Computed values

DFT (r2SCAN) gives monoclinic Bi4Mg2SrBa2 (C2/m) a mean distance from the Bi site to its first shell of neighbours of 2.989 Å.